DFT results

At the transition-state theory on r2SCAN+rVV10 level, one He atom in amorphous SiO$_2$ containing one OH for every six silicon atoms (simulated as Si$_{36}$O$_{75}$H$_6$) (at one supercell's bottleneck, with a closest He–O contact of 2.55 Å and its centre 2.49 Å from the nearest atom of the empty host) (remark: not checked against measurements; the glass is a bond-switching model; uncertain by an order of magnitude or more; a real film may be far more permeable) shows a log10 of the permeability in mol/(m s Pa) (that cell's, dilute gas, 25 °C) of -14.1, a log10 of the permeability in mol/(m s Pa) (that cell's, dilute gas, 200 °C) of -13.7 and a log10 of the permeability in mol/(m s Pa) (that cell's, dilute gas, 400 °C) of -13.4.
According to transition-state theory on r2SCAN on r2SCAN+rVV10 geometries, one Ne atom in low-density a-SiO$_2$ (remark: not checked against measurements; the glass is a bond-switching model; may be far too high, as there is hardly a barrier; uncertain by an order of magnitude or more; a real film may be far more permeable; in some cells the barrier is only a lower bound for its path, or a lower path may be missing, or the top is approximate, as no saddle converged) has a log10 of the permeability in mol/(m s Pa) (dilute gas, 25 °C, median over 5 cells) of -12.4, a log10 of the permeability in mol/(m s Pa) (dilute gas, 200 °C, median over 5 cells) of -12.5, a log10 of the permeability in mol/(m s Pa) (dilute gas, 400 °C, median over 5 cells) of -12.5 and a log10 of the permeability in mol/(m s Pa) (dilute gas, 900 °C, median over 5 cells) of -12.4.
At the transition-state theory on rev-vdW-DF2 on r2SCAN+rVV10 geometries level, one H2O molecule in amorphous SiOCN containing 11 atomic percent hydrogen (modeled as Si$_{40}$O$_{40}$N$_{18}$C$_{10}$H$_{14}$) (remark: not checked against measurements; the glass is a bond-switching model; may hold only below about 10^1 Pa; for the intact gas, which may also react with the glass; uncertain by an order of magnitude or more; a real film may be far more permeable; in some cells the top is approximate, as no saddle converged) shows a log10 of the permeability in mol/(m s Pa) (dilute gas, 25 °C, median over 5 cells) of -19.6.
At the transition-state theory on r2SCAN+rVV10 level, one triplet O2 molecule in a-SiC:H (42 at.% H, Si$_{40}$C$_{44}$H$_{60}$) (at one supercell's bottleneck, with a closest O–H contact of 2.11 Å and its centre 1.46 Å from the nearest atom of the empty host) (remark: not checked against measurements; the glass is a bond-switching model; the search can miss sites where the gas takes an electron or reacts; the gas is partly an ion, which semilocal DFT favours; another electronic state may be lower; uncertain by an order of magnitude or more; a real film may be far more permeable) shows a log10 of the permeability in mol/(m s Pa) (that cell's, dilute gas, 25 °C) of -42.2, a log10 of the permeability in mol/(m s Pa) (that cell's, dilute gas, 200 °C) of -32.3 and a log10 of the permeability in mol/(m s Pa) (that cell's, dilute gas, 400 °C) of -27.3.
According to transition-state theory on rev-vdW-DF2 on r2SCAN+rVV10 geometries, one Xe atom in low-k organosilicate glass (SiCOH) with a 1:3 CH3:Si ratio (Si$_{30}$C$_{10}$O$_{55}$H$_{30}$ supercell) (remark: not checked against measurements; the glass is a bond-switching model; uncertain by an order of magnitude or more; a real film may be far more permeable; in some cells the top is approximate, as no saddle converged) has a log10 of the permeability in mol/(m s Pa) (dilute gas, 25 °C, median over 5 cells) of -29.6, a log10 of the permeability in mol/(m s Pa) (dilute gas, 200 °C, median over 5 cells) of -23.9 and a log10 of the permeability in mol/(m s Pa) (dilute gas, 400 °C, median over 5 cells) of -21.1.
At the transition-state theory on r2SCAN on r2SCAN+rVV10 geometries level, one H2O molecule in fluorosilicate glass (SiOF) with 7% F (modelled as Si36F8O68) (remark: not checked against measurements; the glass is a bond-switching model; uncertain by an order of magnitude or more; a real film may be far more permeable; in some cells one of the path's saddles is unconfirmed, so the barrier may be too low) shows a log10 of the permeability in mol/(m s Pa) (dilute gas, 200 °C, median over 5 cells) of -17.0, a log10 of the permeability in mol/(m s Pa) (dilute gas, 400 °C, median over 5 cells) of -16.4 and a log10 of the permeability in mol/(m s Pa) (dilute gas, 900 °C, median over 5 cells) of -15.5.
According to transition-state theory on r2SCAN on r2SCAN+rVV10 geometries, one He atom in Ta$_2$O$_5$ glass (remark: not checked against measurements; a learned potential made the glass; uncertain by an order of magnitude or more; a real film may be far more permeable; in some cells the barrier is only a lower bound for its path) has a log10 of the permeability in mol/(m s Pa) (dilute gas, 25 °C, median over 5 cells) of -28.6, a log10 of the permeability in mol/(m s Pa) (dilute gas, 200 °C, median over 5 cells) of -23.0 and a log10 of the permeability in mol/(m s Pa) (dilute gas, 400 °C, median over 5 cells) of -20.1.
At the transition-state theory on rev-vdW-DF2 on r2SCAN+rVV10 geometries level, one He atom in amorphous InGaZnO4 (remark: not checked against measurements; a learned potential made the glass; uncertain by an order of magnitude or more; a real film may be far more permeable; in some cells the energy may include a settling of the glass) shows a log10 of the permeability in mol/(m s Pa) (dilute gas, 25 °C, median over 5 cells) of -43.6, a log10 of the permeability in mol/(m s Pa) (dilute gas, 200 °C, median over 5 cells) of -32.4 and a log10 of the permeability in mol/(m s Pa) (dilute gas, 400 °C, median over 5 cells) of -26.8.
According to transition-state theory on r2SCAN+rVV10, one He atom in methyl-terminated OSG (SiCOH) with Me/Si ≈ 0.67 (Si$_{27}$C$_{18}$O$_{45}$H$_{54}$ cell) (at one supercell's bottleneck, with a closest He–H contact of 2.45 Å and its centre 2.26 Å from the nearest atom of the empty host) (remark: not checked against measurements; the glass is a bond-switching model; what the saddle joins is unconfirmed; the barrier is only a lower bound for its path; uncertain by an order of magnitude or more; a real film may be far more permeable) has a log10 of the permeability in mol/(m s Pa) (that cell's, dilute gas, 25 °C) of -13.1, a log10 of the permeability in mol/(m s Pa) (that cell's, dilute gas, 200 °C) of -12.8 and a log10 of the permeability in mol/(m s Pa) (that cell's, dilute gas, 400 °C) of -12.6.
According to transition-state theory on PBE0-D3(BJ) on r2SCAN+rVV10 geometries, one H2O molecule in amorphous SiO_x network with stoichiometry x = 1.75 (represented by Si$_{40}$O$_{70}$) (remark: not checked against measurements; the glass is a bond-switching model; uncertain by an order of magnitude or more; a real film may be far more permeable) has a log10 of the permeability in mol/(m s Pa) (dilute gas, 200 °C, median over 5 cells) of -20.4, a log10 of the permeability in mol/(m s Pa) (dilute gas, 400 °C, median over 5 cells) of -18.8 and a log10 of the permeability in mol/(m s Pa) (dilute gas, 900 °C, median over 5 cells) of -17.1.
According to transition-state theory on PBE0-D3(BJ) on r2SCAN+rVV10 geometries, one Ar atom in a-C:H with 36 at.% H (modeled as C$_{96}$H$_{54}$) (remark: not checked against measurements; the glass is a bond-switching model; uncertain by an order of magnitude or more; a real film may be far more permeable) has a log10 of the permeability in mol/(m s Pa) (dilute gas, 25 °C, median over 5 cells) of -49.3, a log10 of the permeability in mol/(m s Pa) (dilute gas, 200 °C, median over 5 cells) of -36.2 and a log10 of the permeability in mol/(m s Pa) (dilute gas, 400 °C, median over 5 cells) of -29.6.
At the transition-state theory on PBE0-D3(BJ) on r2SCAN+rVV10 geometries level, one H2 molecule in amorphous HfO2 (remark: not checked against measurements; a learned potential made the glass; for the intact gas, which may also react with the glass; uncertain by an order of magnitude or more; a real film may be far more permeable; in some cells the gas reacts beyond the saddle, or a lower path may be missing) shows a log10 of the permeability in mol/(m s Pa) (dilute gas, 25 °C, median over 5 cells) of -47.3, a log10 of the permeability in mol/(m s Pa) (dilute gas, 200 °C, median over 5 cells) of -34.9 and a log10 of the permeability in mol/(m s Pa) (dilute gas, 400 °C, median over 5 cells) of -28.7.
According to transition-state theory on r2SCAN+rVV10, one CO2 molecule in amorphous Si$_{28}$B$_6$P$_4$O$_{75}$ (BPSG, 3 B : 2 P : 14 Si) (at one cell's bottleneck, in a ring of 5 Si, 1 B, 1 P and 7 O atoms, centred 2.19 Å from the nearest atom of the undisturbed glass, closest contact O to B 2.41 Å) (remark: not checked against measurements; the glass is a bond-switching model; uncertain by an order of magnitude or more; a real film may be far more permeable) has a log10 of the permeability in mol/(m s Pa) (that cell's, dilute gas, 200 °C) of -21.1, a log10 of the permeability in mol/(m s Pa) (that cell's, dilute gas, 400 °C) of -19.5 and a log10 of the permeability in mol/(m s Pa) (that cell's, dilute gas, 900 °C) of -17.8.
According to transition-state theory on r2SCAN on r2SCAN+rVV10 geometries, one HF molecule in amorphous SiBCN containing 8 atomic percent hydrogen (modeled as Si$_{28}$B$_{24}$N$_{54}$C$_8$H$_{10}$) (remark: not checked against measurements; the glass is a bond-switching model; may hold only below about 10^-2 Pa; for the intact gas, which may also react with the glass; may be too low, as a cell with no path isn't counted; uncertain by an order of magnitude or more; a real film may be far more permeable; in some cells the gas reacts beyond the saddle) has a log10 of the permeability in mol/(m s Pa) (dilute gas, 25 °C, median over 3 cells) of -16.0.
At the transition-state theory on r2SCAN+rVV10 level, one H2O molecule in bridged organosilica glass (SiCOH) with 25% CH$_2$ and 75% O bridges (simulated as Si$_{32}$C$_{16}$O$_{48}$H$_{32}$) (at the migration bottleneck of one glass model, inside a ring with 9 Si, 1 C and 8 O members, centred 2.16 Å from the nearest atom before gas insertion, tightest contact 1.68 Å from guest H to host O) (remark: not checked against measurements; the glass is a bond-switching model; uncertain by an order of magnitude or more; a real film may be far more permeable) shows a log10 of the permeability in mol/(m s Pa) (that cell's, dilute gas, 200 °C) of -20.0 and a log10 of the permeability in mol/(m s Pa) (that cell's, dilute gas, 400 °C) of -18.7.
At the transition-state theory on r2SCAN+rVV10 level, one NH3 molecule in hydrogen-free silicon oxycarbide glass with 9 atomic percent carbon (simulated as Si$_{42}$C$_{10}$O$_{64}$) (in the bottleneck ring (9 Si, 2 C, 7 O) of one supercell, centered 1.71 Å from the nearest atom of the undistorted network, nearest contact 1.90 Å (N–Si)) (remark: not checked against measurements; the glass is a bond-switching model; for the intact gas, which may also react with the glass; uncertain by an order of magnitude or more; a real film may be far more permeable) shows a log10 of the permeability in mol/(m s Pa) (that cell's, dilute gas, 200 °C) of -21.9, a log10 of the permeability in mol/(m s Pa) (that cell's, dilute gas, 400 °C) of -20.2 and a log10 of the permeability in mol/(m s Pa) (that cell's, dilute gas, 900 °C) of -18.5.
According to transition-state theory on r2SCAN+rVV10, one H2 molecule in Si$_4$O$_5$N$_2$ glass (at the migration bottleneck of one glass model, inside a ring with 7 Si, 3 N and 4 O members, centred 2.22 Å from the nearest atom before gas insertion, tightest contact 2.25 Å from guest H to host O) (remark: not checked against measurements; a learned potential made the glass; uncertain by an order of magnitude or more; a real film may be far more permeable) has a log10 of the permeability in mol/(m s Pa) (that cell's, dilute gas, 25 °C) of -18.8, a log10 of the permeability in mol/(m s Pa) (that cell's, dilute gas, 200 °C) of -16.7, a log10 of the permeability in mol/(m s Pa) (that cell's, dilute gas, 400 °C) of -15.6 and a log10 of the permeability in mol/(m s Pa) (that cell's, dilute gas, 900 °C) of -14.4.
According to transition-state theory on r2SCAN+rVV10, one He atom in Ga$_2$O$_3$ glass (remark: not checked against measurements; a learned potential made the glass; uncertain by an order of magnitude or more; a real film may be far more permeable) has a log10 of the permeability in mol/(m s Pa) (dilute gas, 25 °C, median over 5 cells) of -37.7, a log10 of the permeability in mol/(m s Pa) (dilute gas, 200 °C, median over 5 cells) of -28.7 and a log10 of the permeability in mol/(m s Pa) (dilute gas, 400 °C, median over 5 cells) of -24.2.
According to transition-state theory on r2SCAN+rVV10, one Kr atom in Si$_2$N$_2$O glass (in the bottleneck ring (6 Si, 3 N, 3 O) of one supercell, centered 1.46 Å from the nearest atom of the undistorted network, nearest contact 2.24 Å (Kr–Si)) (remark: not checked against measurements; a learned potential made the glass; bonds of the glass change; uncertain by an order of magnitude or more; a real film may be far more permeable) has a log10 of the permeability in mol/(m s Pa) (that cell's, dilute gas, 25 °C) of -142.4, a log10 of the permeability in mol/(m s Pa) (that cell's, dilute gas, 200 °C) of -95.2, a log10 of the permeability in mol/(m s Pa) (that cell's, dilute gas, 400 °C) of -71.3 and a log10 of the permeability in mol/(m s Pa) (that cell's, dilute gas, 900 °C) of -47.1.
According to transition-state theory on r2SCAN+rVV10, one N2 molecule in ZrO$_2$ glass (at the migration bottleneck of one glass model, inside a ring with 6 Zr and 6 O members, centred 1.32 Å from the nearest atom before gas insertion, tightest contact 2.09 Å from guest N to host O) (remark: not checked against measurements; a learned potential made the glass; bonds of the glass change; for the intact gas, which may also react with the glass; a lower path may be missing; uncertain by an order of magnitude or more; a real film may be far more permeable) has a log10 of the permeability in mol/(m s Pa) (that cell's, dilute gas, 25 °C) of -107.2, a log10 of the permeability in mol/(m s Pa) (that cell's, dilute gas, 200 °C) of -73.5 and a log10 of the permeability in mol/(m s Pa) (that cell's, dilute gas, 400 °C) of -56.4.
At the transition-state theory on r2SCAN+rVV10 level, one H2O molecule in Si$_{32}$P$_4$O$_{74}$ supercell representing PSG with Si/P = 8 (at the migration bottleneck of one glass model, inside a ring with 8 Si, 1 P and 9 O members, centred 2.15 Å from the nearest atom before gas insertion, tightest contact 1.78 Å from guest H to host O) (remark: not checked against measurements; the glass is a bond-switching model; uncertain by an order of magnitude or more; a real film may be far more permeable) shows a log10 of the permeability in mol/(m s Pa) (that cell's, dilute gas, 200 °C) of -17.9, a log10 of the permeability in mol/(m s Pa) (that cell's, dilute gas, 400 °C) of -17.1 and a log10 of the permeability in mol/(m s Pa) (that cell's, dilute gas, 900 °C) of -16.2.
At the transition-state theory on r2SCAN+rVV10 level, one HF molecule in hydrogenated amorphous silicon carbon nitride (SiCN:H) with 39 at.% H (model composition Si$_{36}$N$_{22}$C$_{28}$H$_{54}$) (one amorphous cell, at the diffusion path's bottleneck, nearest atom 2.02 Å from its center in the gas-free matrix, minimum penetrant–matrix distance H–H 1.86 Å) (remark: not checked against measurements; the glass is a bond-switching model; for the intact gas, which may also react with the glass; a lower path may be missing; uncertain by an order of magnitude or more; a real film may be far more permeable) shows a log10 of the permeability in mol/(m s Pa) (that cell's, dilute gas, 200 °C) of -12.3 and a log10 of the permeability in mol/(m s Pa) (that cell's, dilute gas, 400 °C) of -12.8.
According to transition-state theory on rev-vdW-DF2 on r2SCAN+rVV10 geometries, one H2 molecule in methyl-terminated OSG (SiCOH) with Me/Si = 1.0 (Si$_{22}$C$_{22}$O$_{33}$H$_{66}$ cell) (remark: not checked against measurements; the glass is a bond-switching model; uncertain by an order of magnitude or more; a real film may be far more permeable) has a log10 of the permeability in mol/(m s Pa) (dilute gas, 25 °C, median over 5 cells) of -15.8, a log10 of the permeability in mol/(m s Pa) (dilute gas, 200 °C, median over 5 cells) of -14.6 and a log10 of the permeability in mol/(m s Pa) (dilute gas, 400 °C, median over 5 cells) of -13.9.
At the transition-state theory on r2SCAN+rVV10 level, one H2O molecule in hydrogenated amorphous silicon carbonitride (SiCN:H) with 21% H (modelled as Si46N32C26H28) (at one cell's bottleneck, in a ring of 4 Si, 3 C and 1 N atoms, centred 1.4 Å from the nearest atom of the undisturbed glass, closest contact H to C 1.51 Å) (remark: not checked against measurements; the glass is a bond-switching model; for the intact gas, which may also react with the glass; a lower path may be missing; uncertain by an order of magnitude or more; a real film may be far more permeable) shows a log10 of the permeability in mol/(m s Pa) (that cell's, dilute gas, 200 °C) of -74.2 and a log10 of the permeability in mol/(m s Pa) (that cell's, dilute gas, 400 °C) of -57.2.